DFT results

[PBE] hexagonal hafnium tungsten aluminum carbide (HfWAlC) in P-6m2, No. 187 (remark: doubtful: it includes the strain energy of another functional's geometry): enthalpy of formation = -0.44 eV atom⁻¹
[PBEsol] rhombohedral LiAsF6 in R-3, No. 148: enthalpy of formation = -2.41 eV atom⁻¹